DFT results

According to LDA, InSc2Y2N5(100) surface [C2/m, #12] (4.7 Å thin film) has a work function Φ of 3.50 eV.